Computed values

Compound, Symmetry, Functional, Remark, Net moment [μB per atom]
Ir₂AsO₆, "C2/m, monoclinic", PBEsol, -, 0.00
Sc4HgS2, Cmcm, r2SCAN+rVV10, -, 0.00
Y₃RuCu₂, "P4/mmm, tetragonal", r2SCAN, -, 0.00
Mo₂Si, "I4/mcm, tetragonal", PBEsol, -, 0.00
PdRu2Nb4Te12, C2/m, r2SCAN+rVV10, -, 0.00
Ca₈Pt₇TiF₄₈, "R3̄, rhombohedral", r2SCAN0, -, 0.00
CuAu-I ordered InGaAs₂, -, r2SCAN, -, 0.00
Sr₁₂Ga₁₄O₃₃, "I4̄, tetragonal", r2SCAN, -, 0.00
ScAl₃N₄, "Pm, monoclinic", r2SCAN+rVV10, -, 0.00
Zr₄Pt₂C, "Fd3̄m, cubic", r2SCAN, -, 0.00
HfTiN₂, "P4/mmm, tetragonal", r2SCAN, -, 0.00
Fe₃InSn₂, "P6/mmm, hexagonal", r2SCAN, -, 0.00
Ti5NbO12, C2/m, r2SCAN, the magnetic order is undecided, 0.05
PrAl2Si2, P-3m1, r2SCAN, 4f moments left out, 0.00
Cr₂TiSe₄, "C2/m, monoclinic", r2SCAN, -, 1.14
Co₂P, "P6̄, hexagonal", r2SCAN, -, 0.00
Sr₂PdO₃, "Immm, orthorhombic", r2SCAN+rVV10, -, 0.00
Ba2AlGe2, Immm, r2SCAN, -, 0.00
CoRu3Sn, Cm, r2SCAN, the magnetic order is undecided, 0.00
Ag₁₆Zn₈ZrSi₇O₃₂, "P1, triclinic", r2SCANh, -, 0.00
AgCuCdSiS₄, "I4̄, tetragonal", HSE06, -, 0.00
SrAuAs, "P6₃/mmc, hexagonal", r2SCAN, -, 0.00
Hf₂Pd₃Zn, "P4mm, tetragonal", r2SCAN, -, 0.00
ScNiB₃, "Cmcm, orthorhombic", r2SCAN, -, 0.00
Ti₂MoSi₆, "C222, orthorhombic", r2SCAN, -, 0.00
ZrCu₅Al₇, "Imm2, orthorhombic", r2SCAN, -, 0.00
PuRhBi, "Pnma, orthorhombic", r2SCAN+rVV10, -, 0.00
defect chalcopyrite HgGa₂Se₄, "I4̄, tetragonal", r2SCAN, -, 0.00
Hf₄TiC₅, "I4/m, tetragonal", r2SCAN, -, 0.00
RbBiO₂, "C2/c, monoclinic", r2SCAN, -, 0.00
Zr₂TaC₃, "I4/mmm, tetragonal", r2SCAN, -, 0.00
CaNb₈O₁₄, "Pbam, orthorhombic", r2SCAN, -, 0.00